Calculated properties

With r²SCAN, we obtain for antiperovskite Sc3InC (Pm-3m) a mean Bader basin volume (Sc) of 11.8 Å³, a mean Bader basin volume (In) of 40.1 Å³ and a mean Bader basin volume (C) of 18.1 Å³.
With r²SCAN, we obtain for K2Pa2O5F2 (I4/mmm) a mean Bader basin volume (K) of 19.7 Å³, a mean Bader basin volume (Pa) of 16.5 Å³, a mean Bader basin volume (O) of 17.6 Å³ and a mean Bader basin volume (F) of 17.8 Å³.
Calculations on ErCu4Ag (No. 216) with r²SCAN yield a mean Bader basin volume (Er) of 14.5 Å³, a mean Bader basin volume (Cu) of 13.5 Å³ and a mean Bader basin volume (Ag) of 18.7 Å³.
Calculations on InSb4Te7 (No. 164) with r²SCAN+rVV10 yield a mean Bader basin volume (In) of 22.3 Å³, a mean Bader basin volume (Sb) of 25.9 Å³ and a mean Bader basin volume (Te) of 37.2 Å³.
With r²SCAN, we obtain for Ba3Lu2O5Se (No. 123) a mean Bader basin volume (Ba) of 24.8 Å³, a mean Bader basin volume (Lu) of 12.5 Å³, a mean Bader basin volume (O) of 15.3 Å³ and a mean Bader basin volume (Se) of 39.9 Å³.
Calculations on ThSe (No. 221) with r²SCAN yield a mean Bader basin volume (Th) of 24.6 Å³ and a mean Bader basin volume (Se) of 24.6 Å³.
With r²SCAN+rVV10, we obtain for SbSF (No. 62) a mean Bader basin volume (Sb) of 19.0 Å³, a mean Bader basin volume (S) of 25.0 Å³ and a mean Bader basin volume (F) of 13.5 Å³.
Calculations on AgPdSbS3 (No. 19) with r²SCAN yield a mean Bader basin volume (Ag) of 21.1 Å³, a mean Bader basin volume (Pd) of 19.5 Å³, a mean Bader basin volume (Sb) of 24.7 Å³ and a mean Bader basin volume (S) of 23.5 Å³.